Within DFT (r2SCAN), Rb3Na2IrO6 (space group C2/m) is found to have an average atomic basin volume of rubidium from Bader analysis of 22.3 Å^3, an average atomic basin volume of sodium from Bader analysis of 8.7 Å^3, an average atomic basin volume of iridium from Bader analysis of 10.5 Å^3 and an average atomic basin volume of oxygen from Bader analysis of 15.4 Å^3. Within r²SCAN+rVV10, KAuNpS3 (space group Cmcm) is found to have a size of the spin moment per neptunium atom with spin-orbit interaction included of 2.84 μB. Sc2Al (space group P63/mmc) was studied in DFT (r2SCAN), where its C11 equals 146 GPa, its C12 equals 60.5 GPa, its C13 equals 25.3 GPa, its C33 equals 150 GPa and its C44 equals 52.3 GPa. Ta2CrRu5B2 (space group P4/mbm) was studied in DFT (r2SCAN), where its volume magnetization μ0M equals 0.16 T and its spin polarization of the density of states at the Fermi level equals 38 %. Zr9Ni11 (space group I4/m) was studied in DFT (r2SCAN), where its unscreened plasma energy of the conduction electrons equals 2.18 eV, its lowest bare plasma energy over all polarisations equals 2.12 eV, its energy of the lowest plasmon mode equals 15.56 eV, its solar energy absorption of an opaque layer equals 43 %, its visible light transmittance of a 10 nm film equals 23 % and its spectral width of the indefinite-permittivity range equals 0.00 eV. Within DFT (r2SCAN), CoAgAl2 (space group P4/mmm) is found to have a lightness in the CIE L*a*b* color space of 74, an a* of 0.00, a b* coordinate in CIELAB colour space of 2 and a CIELAB chroma C* of 2. Cr3CoAs4 (space group P2/m) was studied in DFT (r2SCAN), where its average atomic basin volume of chromium from Bader analysis equals 10.9 Å^3, its average atomic basin volume of cobalt from Bader analysis equals 11.3 Å^3 and its average atomic basin volume of arsenic from Bader analysis equals 20.9 Å^3. Within r²SCAN+U shifted to the HSE06 gap, manganotantalite (MnTa2O6) is found to have a refractive index na at 589 nm of 2.30, a b-axis refractive index at 589 nm of 2.23 and a real part of the refractive index for E ∥ c at 589 nm of 2.26. Within DFT (r2SCAN), V2Ru5GaB2 (space group P4/mbm) is found to have a partial DOS of V 3d states at EF per eV and V atom of 0.62, a partial DOS of Ru 4d states at EF per eV and Ru atom of 0.56, a partial DOS of Ga 4s states at EF per eV and Ga atom of 0.007, a partial DOS of Ga 4p states at EF per eV and Ga atom of 0.090 and a partial DOS of B 2p states at EF per eV and B atom of 0.064. Within DFT (r2SCAN), La2Pt2GeAs (space group P-6m2) is found to have a Ge 4s orbital occupancy per atom of 1.4, an occupied Ge 4s band center relative to the Fermi level of -8.66 eV, a Ge 4p orbital occupancy per atom of 3.0, an occupied Ge 4p band center relative to the Fermi level of -2.53 eV, an As 4s orbital occupancy per atom of 1.5 and an occupied As 4s band center relative to the Fermi level of -11.42 eV. Within DFT (r2SCAN), Sr4Zn3F14 (space group P-62m) is found to have a Zn 3d orbital occupancy per atom of 10, an occupied Zn 3d band center relative to the valence band maximum of -2.89 eV, a F 2p orbital occupancy per atom of 5.8 and an occupied F 2p band center relative to the valence band maximum of -2.05 eV. Within DFT (r2SCAN), TaV4Mo5 (space group P4/mmm) is found to have an interband contribution to ε2 at 0.5 eV of 58, an interband contribution to ε2 at 0.75 eV of 33, an interband contribution to ε2 at 1 eV of 30, an interband contribution to ε2 at 1.25 eV of 29, an interband contribution to ε2 at 1.5 eV of 29 and an interband contribution to ε2 at 2 eV of 26.